DFT results

vanadium(III) chloride [R3̄]
functional: PBE+U
spin moment of V: 1.77 μB